DFT results

rev-vdW-DF2 gives Sc2S2Se (#160) (remark: doubtful) a mean electron mass of 0.60 electron masses.